DFT results

Crystal; Symmetry; Functional; Remark; ω_max(Γ) [cm⁻¹]
CoPdNi2Si8; Cm, no. 8; MACE-MPA-0 (machine-learned potential); without LO-TO splitting; 342